Computed values

wurtzite-type AlN with zinc substituted on 8.33% and silicon on 8.33% of the cation sites, fully relaxed, single Al40Zn4Si4N48 SQS, single domain / LDA (remark: the same calculation in r2SCAN+rVV10 missed its lab check) / 33 component of the piezoelectric strain tensor d 5.6 pm/V / 31 component of the piezoelectric strain tensor d -2.4 pm/V / 15 component of the piezoelectric strain tensor d -3.3 pm/V / effective d33,f of a film clamped by its substrate, along c 4.16 pm/V
In-doped wurtzite AlN with In on 33.3% of cation sites, fully relaxed, single Al32In16N48 SQS, single domain / LDA (remark: the same calculation in r2SCAN+rVV10 missed its lab check) / 33 component of the piezoelectric strain tensor d 5.9 pm/V / 31 component of the piezoelectric strain tensor d -2.8 pm/V / 15 component of the piezoelectric strain tensor d -4.9 pm/V / effective d33,f of a film clamped by its substrate, along c 4.08 pm/V
wurtzite-type GaN with lithium substituted on 12.5% and niobium on 12.5% of the cation sites, fully relaxed, single Ga36Li6Nb6N48 SQS, single domain / HSE06 (remark: the same calculation in r2SCAN+rVV10 missed its lab check; functionals disagree widely) / 33 component of the piezoelectric strain tensor d -1.7 pm/V / effective d33,f of a film clamped by its substrate, along c -2.48 pm/V
wurtzite GaN with 25% Sc on the cation sublattice, the Sc atoms occupying only every other basal plane, relaxed lattice, Ga36Sc12N48 simulation cell, single ferroelectric domain / HSE06 (remark: the same calculation in r2SCAN+rVV10 missed its lab check) / 33 component of the piezoelectric strain tensor d 5.8 pm/V / 31 component of the piezoelectric strain tensor d -2.5 pm/V / 15 component of the piezoelectric strain tensor d -3.8 pm/V / effective d33,f of a film clamped by its substrate, along c 3.92 pm/V
HfO2 in the polar orthorhombic Pca2_1 structure with V replacing 12.5% of the cations and 3.12% of the cation sites left empty for charge compensation, mechanically free, single Hf27V4O64 SQS, monodomain, long axis as 1, polarization as 3, sign of P taken from the fluorite reference / LDA (remark: not checked against measurements) / 33 component of the piezoelectric strain tensor d -2.9 pm/V / 31 component of the piezoelectric strain tensor d -5.9 pm/V / 32 component of the piezoelectric strain tensor d -1.7 pm/V / 15 component of the piezoelectric strain tensor d -7.1 pm/V / 24 component of the piezoelectric strain tensor d 10.5 pm/V / effective d33,f of a film clamped by its substrate, along c -4.97 pm/V
wurtzite AlN with Be on 2.08% of the cation sites and O on 2.08% of the anion sites, stress-free, one quasi-random Al47BeN47O cell, single domain / PBEsol (remark: the same calculation in r2SCAN+rVV10 missed its lab check) / 33 component of the piezoelectric strain tensor d 6.0 pm/V / 31 component of the piezoelectric strain tensor d -2.5 pm/V / 15 component of the piezoelectric strain tensor d -2.9 pm/V / effective d33,f of a film clamped by its substrate, along c 4.55 pm/V
HfO2:Te (Pca2₁, Te on 3.12% of cation sites), mechanically free, single Hf31TeO64 SQS, monodomain, long axis as 1, polarization as 3, sign of P taken from the fluorite reference / LDA (remark: not checked against measurements) / 33 component of the piezoelectric strain tensor d -2.2 pm/V / 31 component of the piezoelectric strain tensor d -1.7 pm/V / 32 component of the piezoelectric strain tensor d -1.7 pm/V / 15 component of the piezoelectric strain tensor d -1.9 pm/V / 24 component of the piezoelectric strain tensor d 7.0 pm/V / effective d33,f of a film clamped by its substrate, along c -3.38 pm/V
wurtzite-type AlN with calcium substituted on 25% and silicon on 25% of the cation sites, fully relaxed, single Al24Ca12Si12N48 SQS, single domain / PBEsol (remark: the same calculation in r2SCAN+rVV10 missed its lab check; functionals disagree widely) / 33 component of the piezoelectric strain tensor d 8.6 pm/V / effective d33,f of a film clamped by its substrate, along c 5.39 pm/V
polar Pca2₁ phase of Hf0.5Zr0.5O2 with 6.25 cat.% Mn and compensating vacancies on 3.12% of O sites, mechanically free, single Hf15Zr15Mn2O62 SQS, monodomain, long axis as 1, polarization as 3, sign of P taken from the fluorite reference / PBEsol (remark: not checked against measurements) / 33 component of the piezoelectric strain tensor d -1.6 pm/V / 31 component of the piezoelectric strain tensor d -2.1 pm/V / 32 component of the piezoelectric strain tensor d -2.8 pm/V / 15 component of the piezoelectric strain tensor d -2.4 pm/V / 24 component of the piezoelectric strain tensor d 8.6 pm/V / effective d33,f of a film clamped by its substrate, along c -3.22 pm/V
polar orthorhombic (Pca21) Hf0.5Zr0.5O2 with Sc on 6.25% of the cation sites, compensating vacancies on 1.56% of the O sites and uncompensated vacancies on 3.12% of the O sites, stress-free, one quasi-random Hf15Zr15Sc2O61 cell, single domain, axis 1 the long one and 3 along the polarization as counted from fluorite / LDA (remark: not checked against measurements) / 33 component of the piezoelectric strain tensor d -4.2 pm/V / 31 component of the piezoelectric strain tensor d -0.1 pm/V / 32 component of the piezoelectric strain tensor d -2.2 pm/V / 15 component of the piezoelectric strain tensor d -1.4 pm/V / 24 component of the piezoelectric strain tensor d 8.5 pm/V / effective d33,f of a film clamped by its substrate, along c -5.05 pm/V
wurtzite ZnO doped with Al (12.5% of cation sites), charge-compensated by cation vacancies (6.25% of cation sites), fully relaxed, single Zn39Al6O48 SQS, single domain / HSE06 (remark: the same calculation in r2SCAN+rVV10 missed its lab check) / 33 component of the piezoelectric strain tensor d 11.0 pm/V / 31 component of the piezoelectric strain tensor d -5.2 pm/V / 15 component of the piezoelectric strain tensor d -9.3 pm/V / effective d33,f of a film clamped by its substrate, along c 6.23 pm/V
wurtzite-type AlN with zinc substituted on 4.17% and germanium on 4.17% of the cation sites, fully relaxed, single Al44Zn2Ge2N48 SQS, single domain / r2SCAN+rVV10 (remark: this method missed its lab check) / 33 component of the piezoelectric strain tensor d 4.8 pm/V / 31 component of the piezoelectric strain tensor d -2.0 pm/V / 15 component of the piezoelectric strain tensor d -2.7 pm/V / effective d33,f of a film clamped by its substrate, along c 3.73 pm/V
Yb-doped wurtzite GaN with Yb on 4.17% of cation sites, fully relaxed, single Ga46Yb2N48 SQS, single domain / r2SCAN+rVV10 (remark: this method missed its lab check) / 33 component of the piezoelectric strain tensor d 3.3 pm/V / 31 component of the piezoelectric strain tensor d -1.7 pm/V / 15 component of the piezoelectric strain tensor d -3.5 pm/V / effective d33,f of a film clamped by its substrate, along c 2.39 pm/V
wurtzite-type AlN with calcium substituted on 4.17% and tantalum on 2.08% of the cation sites, fully relaxed, single Al45Ca2TaN48 SQS, single domain / LDA (remark: the same calculation in r2SCAN+rVV10 missed its lab check) / 33 component of the piezoelectric strain tensor d 7.7 pm/V / 31 component of the piezoelectric strain tensor d -3.1 pm/V / 15 component of the piezoelectric strain tensor d -3.5 pm/V / effective d33,f of a film clamped by its substrate, along c 5.41 pm/V
ZrO2:Sn (polar orthorhombic, Pca2_1) with Sn on 3.12% of cation sites and 3.12% of O sites vacant, the vacancies uncompensated, mechanically free, single Zr31SnO62 SQS, monodomain, long axis as 1, polarization as 3, sign of P taken from the fluorite reference / r2SCAN (remark: not checked against measurements) / 33 component of the piezoelectric strain tensor d -2.3 pm/V / 31 component of the piezoelectric strain tensor d -4.4 pm/V / 32 component of the piezoelectric strain tensor d -4.0 pm/V / 15 component of the piezoelectric strain tensor d -5.9 pm/V / 24 component of the piezoelectric strain tensor d 9.1 pm/V / effective d33,f of a film clamped by its substrate, along c -4.79 pm/V
Gd-doped wurtzite Ga0.75Sc0.25N with Gd on 8.33% of cation sites, fully relaxed, single Ga32Sc12Gd4N48 SQS, single domain / PBEsol (remark: the same calculation in r2SCAN+rVV10 missed its lab check) / 33 component of the piezoelectric strain tensor d 15.1 pm/V / 31 component of the piezoelectric strain tensor d -5.8 pm/V / 15 component of the piezoelectric strain tensor d -4.2 pm/V / effective d33,f of a film clamped by its substrate, along c 8.80 pm/V
polar orthorhombic (space group No. 29) HfO2 co-substituted with La (6.25% of cation sites) and Si (3.12% of cation sites) plus compensating O-site vacancies (1.56% of O sites), mechanically free, single Hf29La2SiO63 SQS, monodomain, long axis as 1, polarization as 3, sign of P taken from the fluorite reference / r2SCAN+rVV10 (remark: not checked against measurements; a more distorted form of the stress-free polar phase is lower) / 33 component of the piezoelectric strain tensor d -2.0 pm/V / 31 component of the piezoelectric strain tensor d -2.3 pm/V / 32 component of the piezoelectric strain tensor d -1.6 pm/V / 15 component of the piezoelectric strain tensor d -1.3 pm/V / 24 component of the piezoelectric strain tensor d 8.6 pm/V / effective d33,f of a film clamped by its substrate, along c -3.29 pm/V
wurtzite AlN with Mg on 8.33% of the cation sites and Ti on 8.33% of the cation sites, stress-free, one quasi-random Al40Mg4Ti4N48 cell, single domain / r2SCAN+rVV10 (remark: this method missed its lab check) / 33 component of the piezoelectric strain tensor d 8.1 pm/V / 31 component of the piezoelectric strain tensor d -3.0 pm/V / 15 component of the piezoelectric strain tensor d -2.4 pm/V / effective d33,f of a film clamped by its substrate, along c 5.88 pm/V
wurtzite BeO with Mg on 16.7% of the cation sites, stress-free, one quasi-random Be40Mg8O48 cell, single domain / PBEsol (remark: not checked against measurements) / 33 component of the piezoelectric strain tensor d 4.3 pm/V / 31 component of the piezoelectric strain tensor d -1.9 pm/V / 15 component of the piezoelectric strain tensor d -1.7 pm/V / effective d33,f of a film clamped by its substrate, along c 3.05 pm/V
Hf0.25Zr0.75O2:Ce (Pca2₁, Ce on 3.12% of cation sites), mechanically free, single Zr24Hf7CeO64 SQS, monodomain, long axis as 1, polarization as 3, sign of P taken from the fluorite reference / HSE06 (remark: not checked against measurements) / 33 component of the piezoelectric strain tensor d -1.8 pm/V / 31 component of the piezoelectric strain tensor d -4.2 pm/V / 32 component of the piezoelectric strain tensor d -2.3 pm/V / 15 component of the piezoelectric strain tensor d -3.7 pm/V / 24 component of the piezoelectric strain tensor d 6.8 pm/V / effective d33,f of a film clamped by its substrate, along c -3.61 pm/V
wurtzite GaN, stress-free, single domain / LDA (remark: not checked against measurements) / 33 component of the piezoelectric strain tensor d 2.7 pm/V / 31 component of the piezoelectric strain tensor d -1.5 pm/V / 15 component of the piezoelectric strain tensor d -3.4 pm/V / effective d33,f of a film clamped by its substrate, along c 1.98 pm/V
polar orthorhombic (space group No. 29) ZrO2 co-substituted with Gd (6.25% of cation sites) and Ti (3.12% of cation sites) plus compensating O-site vacancies (1.56% of O sites), mechanically free, single Zr29Gd2TiO63 SQS, monodomain, long axis as 1, polarization as 3, sign of P taken from the fluorite reference / r2SCAN+rVV10 (remark: not checked against measurements; uncertain, as one strain is very soft) / 33 component of the piezoelectric strain tensor d -2.1 pm/V / 31 component of the piezoelectric strain tensor d -2.6 pm/V / 32 component of the piezoelectric strain tensor d -3.1 pm/V / 15 component of the piezoelectric strain tensor d -2.6 pm/V / 24 component of the piezoelectric strain tensor d 10.2 pm/V
wurtzite Zn0.67Mg0.33O doped with Y (4.17% of cation sites), charge-compensated by cation vacancies (2.08% of cation sites), fully relaxed, single Zn29Mg16Y2O48 SQS, single domain / r2SCAN+rVV10 (remark: this method missed its lab check) / 33 component of the piezoelectric strain tensor d 21.4 pm/V / 31 component of the piezoelectric strain tensor d -8.8 pm/V / 15 component of the piezoelectric strain tensor d -9.5 pm/V / effective d33,f of a film clamped by its substrate, along c 10.36 pm/V
Pca2₁ ZrO2 with Sc on 6.25% and Mo on 3.12% of the cation sites, mechanically free, single Zr29Sc2MoO64 SQS, monodomain, long axis as 1, polarization as 3, sign of P taken from the fluorite reference / r2SCAN (remark: not checked against measurements) / 33 component of the piezoelectric strain tensor d -2.8 pm/V / 31 component of the piezoelectric strain tensor d -8.8 pm/V / 32 component of the piezoelectric strain tensor d -3.6 pm/V / 15 component of the piezoelectric strain tensor d -5.9 pm/V / 24 component of the piezoelectric strain tensor d 8.1 pm/V / effective d33,f of a film clamped by its substrate, along c -5.70 pm/V